Relaxed structures from a DFT study of Mg on B's site in BN (F-43m)

They can include metastable forms and reference structures, such as a clean host or a free molecule. Learned potentials proposed many of the starting structures, and made any amorphous part.

A periodic cell (B127MgN128, net moment 1 μB), relaxed in HSE06:
256
Lattice="-7.1926 7.1926 7.1926 7.1926 -7.1926 7.1926 7.1926 7.1926 -7.1926" pbc="T T T"
B 5.354 7.183 -5.355
N 4.498 4.498 -4.499
N 8.098 4.457 -4.457
N 6.294 6.295 -4.491
N 4.462 8.106 -4.462
B 5.395 5.391 -3.594
B 3.579 7.187 -3.579
N 4.505 2.704 -2.704
N 8.092 2.687 -2.687
N 2.703 4.505 -2.703
N 6.296 4.495 -2.695
N 4.494 6.295 -2.695
N 2.69 8.093 -2.69
B 3.611 1.807 -1.809
B 7.193 1.794 -1.794
B 1.809 3.609 -1.809
B 5.399 3.6 -1.799
B 8.99 3.593 -1.795
B 3.599 5.397 -1.797
B 7.193 5.395 -1.798
B 1.793 7.191 -1.793
B 5.393 7.193 -1.795
B 3.591 8.991 -1.79
B 1.793 10.792 -1.793
N 1.04 1.053 -1.04
N 4.499 0.901 -0.902
N 8.092 0.897 -0.896
N 11.683 0.898 -0.897
N 2.735 2.735 -0.906
N 6.294 2.697 -0.899
N 9.888 2.698 -0.897
N 0.9 4.497 -0.9
N 4.506 4.506 -0.9
N 8.091 4.496 -0.899
N 2.696 6.294 -0.898
N 6.295 6.296 -0.899
N 0.897 8.091 -0.898
N 4.495 8.091 -0.898
N 2.697 9.888 -0.897
N 0.895 11.686 -0.895
Mg -0.011 0.011 0.011
B 3.597 -0.001 -0.001
B 7.192 0 0
B 10.784 0 0
B 1.834 1.826 -0.037
B 5.395 1.798 -0.002
B 8.987 1.799 0.001
B 0 3.6 0
B 3.612 3.61 -0.005
B 7.191 3.597 -0.001
B 1.798 5.394 0
B 5.398 5.398 -0.001
B 0 7.193 0
B 3.595 7.192 0.001
B 1.798 8.99 0.002
B 0 10.788 -0.001
N 4.499 -0.902 0.901
N 8.092 -0.897 0.897
N 11.683 -0.897 0.898
N 2.701 0.896 0.896
N 6.294 0.897 0.897
N 9.887 0.902 0.902
N 0.897 2.701 0.898
N 4.498 2.697 0.896
N 8.09 2.698 0.899
N -0.903 4.498 0.902
N 2.697 4.497 0.897
N 6.294 4.495 0.898
N 0.896 6.293 0.897
N 4.495 6.294 0.898
N -0.897 8.091 0.897
N 2.697 8.09 0.899
N 0.902 9.886 0.901
N -0.896 11.683 0.896
N 1.04 -1.04 1.053
N -1.089 1.089 1.089
B 3.611 -1.809 1.808
B 7.193 -1.794 1.794
B 1.834 -0.037 1.827
B 5.395 -0.002 1.798
B 8.987 0.001 1.799
B 0.009 1.838 1.838
B 3.596 1.794 1.794
B 7.19 1.794 1.794
B 10.767 1.808 1.808
B -1.808 3.618 1.808
B 1.801 3.598 1.797
B 5.393 3.592 1.793
B 8.983 3.602 1.799
B -0.001 5.398 1.799
B 3.593 5.394 1.794
B 7.19 5.395 1.798
B -1.795 7.195 1.794
B 1.794 7.192 1.794
B 5.395 7.191 1.798
B 0.002 8.99 1.798
B 3.601 8.985 1.799
B -1.794 10.788 1.794
B 1.808 10.774 1.808
B 0.037 12.551 1.827
N 4.505 -2.704 2.704
N 8.092 -2.687 2.687
N 2.735 -0.906 2.735
N 6.294 -0.899 2.697
N 9.888 -0.897 2.698
N 0.897 0.898 2.702
N 4.498 0.896 2.697
N 8.09 0.898 2.698
N -0.914 2.73 2.73
N 2.694 2.694 2.694
N 6.293 2.687 2.688
N 9.88 2.704 2.704
N -2.704 4.505 2.704
N 0.897 4.497 2.698
N 4.489 4.489 2.687
N 8.089 4.495 2.695
N -0.899 6.295 2.698
N 2.686 6.293 2.687
N 6.291 6.291 2.694
N -2.688 8.092 2.688
N 0.899 8.09 2.697
N 4.495 8.089 2.695
N -0.896 9.887 2.697
N 2.704 9.88 2.704
B 1.809 -1.809 3.609
B 5.399 -1.799 3.6
B 8.99 -1.796 3.593
B 0 0 3.601
B 3.612 -0.005 3.61
B 7.191 -0.001 3.597
B -1.808 1.808 3.619
B 1.801 1.797 3.599
B 5.393 1.793 3.592
B 8.983 1.798 3.602
B -3.604 3.603 3.603
B 0.006 3.614 3.614
B 3.593 3.591 3.591
B 7.187 3.583 3.584
B -1.799 5.402 3.602
B 1.795 5.395 3.593
B 5.385 5.384 3.582
B -3.584 7.198 3.584
B 0 7.194 3.597
B 3.582 7.187 3.581
B -1.793 8.992 3.592
B 1.799 8.986 3.6
B -3.591 10.792 3.591
B 0.005 10.773 3.61
N 4.498 -4.499 4.498
N 8.098 -4.458 4.458
N 2.703 -2.704 4.505
N 6.296 -2.695 4.495
N 0.9 -0.9 4.497
N 4.506 -0.9 4.506
N 8.091 -0.899 4.496
N -0.903 0.902 4.498
N 2.697 0.897 4.497
N 6.294 0.897 4.496
N -2.704 2.704 4.505
N 0.897 2.698 4.497
N 4.489 2.687 4.489
N 8.089 2.695 4.496
N -4.5 4.499 4.499
N -0.9 4.503 4.503
N 2.687 4.489 4.489
N 6.286 4.462 4.462
N -2.696 6.296 4.496
N 0.899 6.294 4.496
N 4.457 6.287 4.458
N -4.462 8.099 4.462
N -0.898 8.091 4.496
N 2.695 8.089 4.495
B 5.395 -3.594 5.391
B 3.599 -1.797 5.397
B 7.193 -1.798 5.395
B 1.798 0 5.395
B 5.398 -0.001 5.398
B -0.001 1.799 5.398
B 3.593 1.793 5.394
B 7.19 1.797 5.395
B -1.799 3.602 5.402
B 1.795 3.593 5.395
B 5.385 3.582 5.384
B -3.599 5.399 5.399
B 0.001 5.399 5.4
B 3.583 5.384 5.384
B 7.161 5.369 5.369
B -5.369 7.224 5.369
B -1.798 7.194 5.395
B 1.798 7.192 5.395
B 5.366 7.155 5.358
B 3.594 8.99 5.391
N 6.139 6.152 6.153
N 6.294 -4.491 6.295
N 4.494 -2.695 6.295
N 2.696 -0.899 6.294
N 6.295 -0.899 6.296
N 0.896 0.897 6.293
N 4.495 0.898 6.294
N -0.899 2.698 6.295
N 2.686 2.687 6.293
N 6.291 2.694 6.291
N -2.696 4.495 6.296
N 0.899 4.496 6.294
N 4.457 4.457 6.287
N -4.494 6.297 6.298
N -0.899 6.295 6.295
N 2.696 6.292 6.292
B 5.354 -5.355 7.183
B 3.579 -3.579 7.187
B 1.793 -1.793 7.191
B 5.393 -1.795 7.193
B 0 0 7.193
B 3.595 0.001 7.192
B -1.795 1.794 7.195
B 1.794 1.794 7.192
B 5.395 1.798 7.191
B -3.584 3.583 7.198
B 0 3.597 7.194
B 3.582 3.581 7.188
B -5.369 5.369 7.224
B -1.798 5.395 7.195
B 1.798 5.395 7.192
B 5.366 5.358 7.155
N 4.462 -4.462 8.106
N 2.69 -2.69 8.093
N 0.897 -0.898 8.091
N 4.495 -0.898 8.091
N -0.897 0.897 8.091
N 2.697 0.899 8.09
N -2.688 2.687 8.092
N 0.899 2.697 8.091
N 4.495 2.695 8.089
N -4.462 4.462 8.099
N -0.898 4.495 8.091
N 2.695 4.495 8.089
B 3.591 -1.791 8.991
B 1.798 0.002 8.99
B 0.002 1.798 8.991
B 3.601 1.799 8.986
B -1.793 3.592 8.992
B 1.799 3.6 8.986
B 3.594 5.391 8.99
N 2.697 -0.897 9.888
N 0.902 0.901 9.886
N -0.896 2.697 9.887
N 2.704 2.704 9.88
B 1.793 -1.794 10.792
B 0 -0.001 10.788
B -1.794 1.794 10.789
B 1.808 1.808 10.774
B -3.591 3.591 10.792
B 0.005 3.61 10.773
N 0.895 -0.895 11.687
N -0.896 0.896 11.684
B 0.037 1.826 12.551

A periodic cell (B127MgN128, charge -1), relaxed in HSE06:
256
Lattice="-7.1926 7.1926 7.1926 7.1926 -7.1926 7.1926 7.1926 7.1926 -7.1926" pbc="T T T"
B 7.229 5.367 -5.367
B 5.367 7.23 -5.367
N 4.5 4.5 -4.5
N 8.1 4.457 -4.457
N 6.297 6.297 -4.491
N 4.456 8.1 -4.457
B 3.604 3.604 -3.604
B 7.199 3.582 -3.582
B 5.4 5.4 -3.601
B 3.582 7.2 -3.582
N 4.507 2.705 -2.705
N 8.093 2.686 -2.686
N 2.705 4.507 -2.705
N 6.297 4.496 -2.695
N 4.495 6.297 -2.695
N 2.685 8.093 -2.686
B 3.61 1.809 -1.81
B 7.194 1.794 -1.794
B 10.793 1.792 -1.792
B 1.809 3.61 -1.81
B 5.4 3.602 -1.801
B 8.993 3.591 -1.792
B 3.602 5.401 -1.801
B 7.195 5.395 -1.799
B 1.793 7.194 -1.794
B 5.394 7.195 -1.799
B 3.59 8.993 -1.792
B 1.792 10.793 -1.792
N 1.049 1.049 -1.049
N 4.499 0.902 -0.902
N 8.091 0.897 -0.897
N 11.684 0.895 -0.895
N 2.736 2.736 -0.907
N 6.295 2.697 -0.899
N 9.888 2.697 -0.895
N 0.902 4.499 -0.902
N 4.506 4.507 -0.901
N 8.091 4.495 -0.898
N 2.697 6.295 -0.899
N 6.296 6.296 -0.899
N 0.896 8.092 -0.897
N 4.495 8.092 -0.898
N 2.697 9.888 -0.895
N 0.895 11.684 -0.895
Mg 0 0 0
B 3.593 0 0
B 7.192 0 0
B 10.791 0 0
B 1.825 1.825 -0.037
B 5.394 1.798 -0.002
B 8.991 1.798 0.002
B 0 3.594 0
B 3.61 3.61 -0.007
B 7.192 3.596 0
B 1.798 5.394 -0.002
B 5.398 5.399 -0.002
B 0 7.193 0
B 3.596 7.193 0
B 1.798 8.991 0.002
B 0 10.791 0
N 4.499 -0.902 0.902
N 8.091 -0.897 0.897
N 11.684 -0.896 0.895
N 2.701 0.895 0.895
N 6.293 0.897 0.897
N 9.886 0.902 0.902
N 0.895 2.701 0.895
N 4.497 2.697 0.895
N 8.09 2.697 0.899
N -0.903 4.499 0.902
N 2.697 4.497 0.895
N 6.293 4.495 0.898
N 0.896 6.294 0.897
N 4.495 6.294 0.898
N -0.897 8.092 0.897
N 2.697 8.09 0.899
N 0.902 9.886 0.902
N -0.896 11.684 0.895
N 1.049 -1.049 1.049
N -1.049 1.049 1.049
B 3.61 -1.81 1.81
B 7.194 -1.794 1.794
B 10.793 -1.792 1.792
B 1.825 -0.037 1.826
B 5.394 -0.002 1.798
B 8.991 0.002 1.798
B -0.038 1.825 1.826
B 3.592 1.792 1.792
B 7.19 1.794 1.794
B 10.775 1.809 1.81
B -1.81 3.61 1.81
B 1.792 3.592 1.792
B 5.392 3.591 1.792
B 8.984 3.602 1.801
B -0.003 5.394 1.798
B 3.59 5.392 1.792
B 7.19 5.395 1.799
B -1.794 7.194 1.794
B 1.793 7.191 1.794
B 5.394 7.19 1.799
B 0.002 8.991 1.798
B 3.602 8.985 1.801
B -1.793 10.793 1.792
B 1.809 10.775 1.81
N 4.507 -2.705 2.705
N 8.093 -2.686 2.686
N 2.736 -0.907 2.736
N 6.295 -0.899 2.697
N 9.888 -0.895 2.697
N 0.895 0.895 2.701
N 4.497 0.895 2.697
N 8.09 0.899 2.697
N -0.908 2.736 2.736
N 2.692 2.692 2.692
N 6.292 2.686 2.686
N 9.878 2.705 2.705
N -2.706 4.507 2.705
N 0.895 4.497 2.697
N 4.487 4.487 2.686
N 8.088 4.496 2.695
N -0.899 6.295 2.697
N 2.685 6.292 2.686
N 6.29 6.29 2.694
N -2.686 8.093 2.686
N 0.899 8.09 2.697
N 4.495 8.088 2.695
N -0.896 9.888 2.697
N 2.705 9.878 2.705
B 3.604 -3.604 3.604
B 7.199 -3.583 3.582
B 1.809 -1.81 3.61
B 5.4 -1.801 3.602
B 8.993 -1.792 3.591
B 0 0 3.594
B 3.61 -0.007 3.61
B 7.192 0 3.596
B -1.81 1.809 3.61
B 1.792 1.792 3.592
B 5.392 1.792 3.591
B 8.984 1.801 3.602
B -3.605 3.604 3.604
B -0.007 3.61 3.61
B 3.588 3.588 3.588
B 7.185 3.582 3.582
B -1.801 5.401 3.602
B 1.792 5.392 3.591
B 5.383 5.383 3.583
B -3.583 7.2 3.582
B 0 7.193 3.596
B 3.582 7.185 3.582
B -1.792 8.993 3.591
B 1.8 8.985 3.602
N 4.5 -4.501 4.501
N 8.1 -4.457 4.457
N 2.705 -2.705 4.507
N 6.297 -2.695 4.496
N 0.902 -0.902 4.499
N 4.506 -0.901 4.507
N 8.091 -0.898 4.495
N -0.903 0.902 4.499
N 2.697 0.895 4.497
N 6.293 0.898 4.495
N -2.706 2.705 4.507
N 0.895 2.697 4.497
N 4.487 2.686 4.487
N 8.088 2.695 4.496
N -4.501 4.5 4.501
N -0.901 4.507 4.507
N 2.685 4.487 4.487
N 6.285 4.457 4.457
N -2.696 6.297 4.496
N 0.897 6.294 4.495
N 4.456 6.285 4.457
N -4.457 8.1 4.457
N -0.898 8.092 4.495
N 2.695 8.088 4.496
B 7.229 -5.367 5.367
B 5.4 -3.601 5.4
B 3.602 -1.801 5.401
B 7.195 -1.799 5.395
B 1.798 -0.002 5.394
B 5.398 -0.002 5.399
B -0.003 1.798 5.394
B 3.59 1.792 5.392
B 7.19 1.799 5.395
B -1.801 3.602 5.401
B 1.792 3.591 5.392
B 5.383 3.582 5.383
B -3.601 5.4 5.4
B -0.002 5.399 5.399
B 3.582 5.383 5.383
B 7.155 5.367 5.367
B -5.368 7.23 5.367
B -1.799 7.195 5.395
B 1.798 7.19 5.395
B 5.367 7.155 5.367
N 6.143 6.143 6.144
N 6.297 -4.492 6.297
N 4.495 -2.695 6.297
N 2.697 -0.899 6.295
N 6.296 -0.899 6.296
N 0.896 0.897 6.294
N 4.495 0.898 6.294
N -0.899 2.697 6.295
N 2.685 2.686 6.292
N 6.29 2.694 6.29
N -2.696 4.496 6.297
N 0.897 4.495 6.294
N 4.456 4.457 6.285
N -4.492 6.297 6.297
N -0.899 6.296 6.296
N 2.693 6.29 6.29
B 5.367 -5.367 7.23
B 3.582 -3.583 7.2
B 1.793 -1.794 7.195
B 5.394 -1.799 7.195
B 0 0 7.193
B 3.596 0 7.193
B -1.794 1.794 7.195
B 1.793 1.794 7.191
B 5.394 1.799 7.19
B -3.583 3.582 7.2
B 0 3.596 7.193
B 3.582 3.582 7.186
B -5.368 5.367 7.23
B -1.799 5.395 7.195
B 1.798 5.395 7.19
B 5.367 5.367 7.156
N 4.456 -4.457 8.1
N 2.685 -2.686 8.093
N 0.896 -0.897 8.092
N 4.495 -0.898 8.092
N -0.897 0.897 8.092
N 2.697 0.899 8.09
N -2.686 2.686 8.093
N 0.899 2.697 8.09
N 4.495 2.695 8.088
N -4.457 4.457 8.1
N -0.898 4.495 8.092
N 2.695 4.496 8.088
B 3.59 -1.792 8.993
B 1.798 0.002 8.991
B 0.002 1.798 8.991
B 3.602 1.801 8.985
B -1.792 3.591 8.993
B 1.8 3.602 8.985
N 2.697 -0.895 9.888
N 0.902 0.902 9.886
N -0.896 2.697 9.888
N 2.705 2.705 9.878
B 1.792 -1.792 10.793
B 0 0 10.791
B -1.793 1.792 10.793
B 1.809 1.809 10.775
N 0.895 -0.896 11.684
N -0.896 0.895 11.684

A periodic cell (B127MgN128, charge +1, net moment 2 μB), relaxed in DD-r2SCAN (22.4% exact exchange):
256
Lattice="-7.1836 7.1836 7.1836 7.1836 -7.1836 7.1836 7.1836 7.1836 -7.1836" pbc="T T T"
N 8.082 4.485 -4.486
N 6.287 6.281 -4.489
B 5.382 5.382 -3.59
B 8.985 5.362 -3.58
B 5.357 9.008 -3.567
B 7.169 7.138 -3.546
N 8.079 2.692 -2.692
N 6.284 4.486 -2.691
N 9.881 4.48 -2.687
N 4.49 6.287 -2.695
N 8.093 6.252 -2.66
N 4.46 9.883 -2.663
B 7.183 1.794 -1.795
B 5.39 3.588 -1.798
B 8.977 3.584 -1.79
B 3.593 5.392 -1.8
B 7.175 5.368 -1.776
B 5.382 7.182 -1.79
B 3.578 8.983 -1.784
N 4.488 0.898 -0.898
N 8.079 0.898 -0.897
N 2.722 2.707 -0.93
N 6.283 2.692 -0.896
N 9.875 2.692 -0.897
N 4.495 4.494 -0.902
N 8.08 4.481 -0.889
N 2.697 6.295 -0.903
N 6.284 6.283 -0.894
N 4.488 8.082 -0.895
N 2.685 9.877 -0.89
B 1.833 1.786 -0.053
B 7.182 0.004 0.004
B 5.389 1.794 0
B 8.977 1.794 0.002
B 12.541 1.768 -0.024
B 3.61 3.601 -0.009
B 7.181 3.586 0.006
B 10.773 3.588 0.004
B 1.802 5.413 -0.011
B 5.39 5.39 0.004
B 8.977 5.382 0.008
B 3.594 7.19 0.002
B 7.182 7.181 0.006
B 1.792 8.981 0.003
B 5.387 8.979 0.002
B -0.001 10.774 0.001
B 3.589 10.773 0.002
B 1.795 12.563 -0.005
N 1.084 2.885 0.707
N 13.346 0.759 0.76
N 4.488 -0.899 0.899
N 8.079 -0.897 0.899
N 2.69 0.899 0.899
N 6.283 0.9 0.9
N 9.874 0.896 0.897
N 4.486 2.695 0.898
N 8.079 2.692 0.9
N 11.672 2.69 0.902
N -0.897 4.494 0.898
N 2.722 4.522 0.885
N 6.283 4.488 0.9
N 9.875 4.489 0.9
N 0.899 6.29 0.895
N 4.494 6.292 0.899
N 8.079 6.284 0.9
N -0.898 8.082 0.899
N 2.693 8.083 0.899
N 0.895 9.877 0.9
N 4.489 9.876 0.899
N 2.693 11.67 0.899
N 0.895 13.462 0.899
B 7.183 -1.795 1.794
B 1.833 -0.053 1.787
B 5.389 -0.001 1.795
B 8.977 0.001 1.795
B 12.541 -0.025 1.768
Mg 0.052 1.796 1.797
B 3.598 1.796 1.796
B 7.182 1.796 1.796
B 10.772 1.796 1.796
B 1.833 3.645 1.806
B 5.389 3.592 1.798
B 8.977 3.591 1.798
B -0.002 5.397 1.795
B 3.607 5.407 1.804
B 7.183 5.387 1.799
B -1.797 7.185 1.796
B 1.795 7.188 1.796
B 5.391 7.188 1.799
B -0.001 8.979 1.796
B 3.591 8.979 1.796
B -1.797 10.774 1.797
B 1.795 10.77 1.797
B -0.002 12.562 1.798
N 8.079 -2.693 2.693
N 2.722 -0.93 2.708
N 6.283 -0.897 2.693
N 9.875 -0.897 2.692
N 4.486 0.897 2.695
N 8.079 0.9 2.693
N 11.672 0.901 2.691
N 2.69 2.693 2.694
N 6.283 2.692 2.693
N 9.874 2.695 2.696
N 0.895 4.497 2.693
N 4.488 4.49 2.694
N 8.079 4.489 2.694
N -0.9 6.288 2.695
N 2.693 6.289 2.694
N 6.284 6.286 2.695
N -2.694 8.082 2.693
N 0.895 8.082 2.692
N 4.489 8.082 2.694
N -0.898 9.877 2.694
N 2.693 9.876 2.694
N -1.021 2.833 2.833
N 1.084 0.706 2.886
B 5.39 -1.798 3.589
B 8.977 -1.79 3.584
B 3.61 -0.009 3.602
B 7.181 0.006 3.586
B 10.773 0.003 3.589
B 1.833 1.806 3.645
B 5.389 1.797 3.593
B 8.977 1.797 3.591
B -0.037 3.629 3.629
B 3.597 3.6 3.601
B 7.182 3.588 3.589
B 10.761 3.599 3.6
B -1.806 5.401 3.601
B 1.795 5.396 3.598
B 5.388 5.387 3.591
B 8.975 5.389 3.591
B -0.001 7.185 3.592
B 3.589 7.186 3.591
B -1.793 8.977 3.588
B 1.792 8.978 3.59
B -0.001 10.77 3.595
B 3.594 10.769 3.591
N 8.082 -4.486 4.486
N 6.284 -2.692 4.487
N 9.881 -2.688 4.481
N 4.495 -0.902 4.495
N 8.08 -0.89 4.482
N -0.897 0.897 4.495
N 2.722 0.884 4.522
N 6.283 0.9 4.489
N 9.875 0.9 4.49
N 0.895 2.693 4.497
N 4.488 2.694 4.491
N 8.079 2.693 4.49
N -0.904 4.526 4.526
N 2.69 4.49 4.49
N 6.284 4.48 4.481
N 9.869 4.494 4.495
N -2.7 6.293 4.494
N 0.895 6.289 4.492
N 4.484 6.281 4.483
N 8.079 6.284 4.487
N -0.899 8.081 4.49
N 2.685 8.082 4.483
N 6.284 8.081 4.488
N -2.69 9.877 4.484
N 4.488 9.877 4.488
B 5.382 -3.59 5.383
B 8.985 -3.581 5.363
B 3.593 -1.801 5.393
B 7.175 -1.776 5.369
B 1.802 -0.011 5.414
B 5.39 0.004 5.39
B 8.977 0.008 5.382
B -0.002 1.794 5.398
B 3.607 1.804 5.408
B 7.183 1.798 5.387
B -1.806 3.6 5.402
B 1.795 3.597 5.397
B 5.388 3.591 5.387
B 8.975 3.59 5.39
B -3.596 5.388 5.389
B -0.004 5.403 5.404
B 3.588 5.387 5.388
B 7.179 5.372 5.373
B -1.795 7.185 5.389
B 1.791 7.185 5.387
B 5.378 7.175 5.375
B -3.577 8.972 5.368
B 3.578 8.976 5.377
N 6.287 -4.489 6.282
N 4.49 -2.695 6.288
N 8.093 -2.66 6.252
N 2.697 -0.904 6.295
N 6.284 -0.894 6.284
N 0.899 0.894 6.29
N 4.494 0.898 6.292
N 8.079 0.9 6.285
N -0.9 2.694 6.288
N 2.693 2.693 6.289
N 6.285 2.694 6.286
N -2.7 4.494 6.294
N 0.895 4.491 6.29
N 4.484 4.482 6.282
N 8.079 4.486 6.285
N 6.28 6.25 6.25
N -4.493 6.286 6.286
N -0.9 6.295 6.296
N 2.685 6.281 6.282
N 4.46 8.076 6.256
B 7.169 -3.546 7.138
B 7.146 7.147 7.147
B 5.382 -1.791 7.183
B 3.594 0.001 7.191
B 7.182 0.005 7.182
B 1.795 1.795 7.189
B 5.391 1.798 7.189
B -0.001 3.592 7.186
B 3.589 3.59 7.187
B -1.795 5.389 7.185
B 1.791 5.386 7.186
B 5.378 5.374 7.176
B -3.587 7.175 7.176
B 3.577 7.176 7.177
N 4.488 -0.896 8.083
N -0.898 0.898 8.083
N 2.693 0.898 8.083
N 0.895 2.692 8.082
N 4.489 2.694 8.083
N -0.899 4.49 8.082
N 2.685 4.482 8.082
N 6.284 4.488 8.082
N 4.46 6.255 8.076
B 5.357 -3.567 9.008
B 3.578 -1.785 8.983
B 1.792 0.003 8.981
B -0.001 1.796 8.98
B 3.591 1.796 8.98
B -1.793 3.587 8.977
B 1.792 3.589 8.979
B -3.577 5.368 8.972
B 3.578 5.376 8.977
N 4.46 -2.664 9.884
N 2.685 -0.891 9.878
N 0.895 0.9 9.878
N -0.898 2.693 9.877
N 2.693 2.693 9.877
N -2.69 4.483 9.878
N 4.488 4.487 9.877
B -0.001 0 10.774
B 3.589 0.001 10.773
B -1.797 1.796 10.774
B 1.795 1.796 10.771
B -0.001 3.594 10.771
B 3.594 3.591 10.77
N 2.693 0.898 11.671
B 1.795 -0.006 12.563
B -0.002 1.798 12.563
N 0.895 0.899 13.463
